Simulation summary

[TPSS] GaAlIn4P3As3 (space group Cm): cell volume per atom = 25.7 Å³/atom